Calculated properties

MnNiSeS (Pmm2), uniaxial [010] strain of +2%; PBEsol+DMFT; largest screened d-shell local moment in the paramagnetic phase: 1.570 μ_B; maximum instantaneous local moment of a d shell: 2.558 μ_B; quasiparticle mass enhancement 1/Z: 2.335
C14 TiCr$_{2}$, -1% isotropic strain within the (0001) plane; PBEsol+DMFT; largest screened d-shell local moment in the paramagnetic phase: 0.156 μ_B; maximum instantaneous local moment of a d shell: 1.991 μ_B; quasiparticle mass enhancement 1/Z: 1.240
Ca$_{2}$Ni$_{6}$SnC (R$\bar{3}$m), -2.4% isotropic strain within the (0001) plane; PBEsol+DMFT; largest screened d-shell local moment in the paramagnetic phase: 0.045 μ_B; maximum instantaneous local moment of a d shell: 0.980 μ_B; quasiparticle mass enhancement 1/Z: 1.297
VOH$_{3}$ (Aem2); PBEsol+DMFT; largest screened d-shell local moment in the paramagnetic phase: 1.696 μ_B; maximum instantaneous local moment of a d shell: 2.180 μ_B; quasiparticle mass enhancement 1/Z: 4.117
V$_{2}$Cu (Fmmm); PBEsol+DMFT; largest screened d-shell local moment in the paramagnetic phase: 0.214 μ_B; maximum instantaneous local moment of a d shell: 1.899 μ_B; quasiparticle mass enhancement 1/Z: 1.241
MnAgCuAl (F$\bar{4}$3m), +1% isotropic strain within the (001) plane; PBEsol+DMFT; largest screened d-shell local moment in the paramagnetic phase: 3.484 μ_B; maximum instantaneous local moment of a d shell: 3.622 μ_B
NbO (P4/nmm); PBEsol+DMFT; largest screened d-shell local moment in the paramagnetic phase: 0.117 μ_B; maximum instantaneous local moment of a d shell: 1.583 μ_B; quasiparticle mass enhancement 1/Z: 1.123
CoPt$_{2}$Cu$_{3}$ (Pmmm); PBEsol+DMFT; largest screened d-shell local moment in the paramagnetic phase: 1.339 μ_B; maximum instantaneous local moment of a d shell: 1.789 μ_B; quasiparticle mass enhancement 1/Z: 2.415
Fe$_{3}$Si (triiron silicide) (Fm$\bar{3}$m), uniaxial [001] strain of -2.4%; PBEsol+DMFT; largest screened d-shell local moment in the paramagnetic phase: 2.273 μ_B; maximum instantaneous local moment of a d shell: 2.559 μ_B
TiVFeCo (F$\bar{4}$3m), -1.6% isotropic strain within the (001) plane; PBEsol+DMFT; largest screened d-shell local moment in the paramagnetic phase: 0.659 μ_B; maximum instantaneous local moment of a d shell: 1.939 μ_B; quasiparticle mass enhancement 1/Z: 1.885
C$_{14}$H$_{24}$N$_{2}$NiO$_{15}$P$_{4}$ (C2/c); PBEsol+DMFT; largest screened d-shell local moment in the paramagnetic phase: 1.843 μ_B; maximum instantaneous local moment of a d shell: 1.888 μ_B
Co4CuNiAl2 (Cmmm); PBEsol+DMFT; largest screened d-shell local moment in the paramagnetic phase: 0.639 μ_B; maximum instantaneous local moment of a d shell: 1.492 μ_B; quasiparticle mass enhancement 1/Z: 2.022
AgNi$_{2}$IO$_{6}$ (R3), -2% isotropic strain within the (0001) plane; PBEsol+DMFT (remark: not the ground state); largest screened d-shell local moment in the paramagnetic phase: 1.905 μ_B; maximum instantaneous local moment of a d shell: 1.935 μ_B
Pt$_{5}$Pd$_{2}$Zn (I4/mmm); PBEsol+DMFT; largest screened d-shell local moment in the paramagnetic phase: 0.045 μ_B; maximum instantaneous local moment of a d shell: 0.732 μ_B; quasiparticle mass enhancement 1/Z: 1.027
Al$_{3}$NiS$_{6}$ (R$\bar{3}$), using the V$_{3}$NiS$_{6}$ cell parameters; PBEsol+DMFT; largest screened d-shell local moment in the paramagnetic phase: 0.581 μ_B; maximum instantaneous local moment of a d shell: 1.198 μ_B; quasiparticle mass enhancement 1/Z: 1.653
Mn$_{2}$PtNi$_{9}$ (P4/mmm); PBEsol+DMFT; largest screened d-shell local moment in the paramagnetic phase: 3.407 μ_B; maximum instantaneous local moment of a d shell: 3.594 μ_B